When Sb_Ga in GaAl3P4 [P-43m] (an ordered alloy, in the growth that favours it most, with chemical potentials relative to the elements of 0 eV for Sb and -1.05 eV for Ga) is calculated with r2SCAN with HSE06 band edges (remark: not checked against measurements), the E_f(q = +2, EF = E_VBM) is -0.65 eV, the E_f(q = +1, EF = E_VBM) is 0.44 eV, the E_f(q = 0, EF = E_VBM) is 2.00 eV, the E_f(q = -1, EF = E_VBM) is 4.38 eV, the E_f(q = -2, EF = E_VBM) is 6.94 eV and the E_form (EF at midgap) is 1.59 eV.

When Pt on Si's site in ZrSiO4 [I41/amd] (with the pure elements as reservoirs) is calculated with HSE (remark: a hybrid suits this metal reservoir poorly; not checked against measurements), the E_f(q = -2, EF = E_VBM) is 17.98 eV, the E_f(q = -3, EF = E_VBM) is 22.95 eV and the E_f(q = -4, EF = E_VBM) is 27.94 eV.

We ran r2SCAN+rVV10 with HSE06 band edges on Ti_i in CdTe (in the growth that favours it most, with chemical potentials relative to the elements of -0.69 eV for Ti) (remark: a lower state may be missing; the defect may not keep this charge in a larger cell; an unsure finite-size correction; not checked against measurements) and found that its E_f(q = +4, EF = E_VBM) is -0.17 eV.

We ran r2SCAN with HSE06 band edges on Au_Ge in α-quartz GeO2 [P3121] (in the growth that favours it most, with chemical potentials relative to the elements of 0 eV for Au and -3.08 eV for Ge) (remark: not checked against measurements) and found that its E_f(q = +1, EF = E_VBM) is 3.81 eV, its E_f(q = 0, EF = E_VBM) is 5.25 eV, its E_f(q = -1, EF = E_VBM) is 7.84 eV, its E_f(q = -2, EF = E_VBM) is 12.77 eV and its E_form (EF at midgap) is 5.10 eV.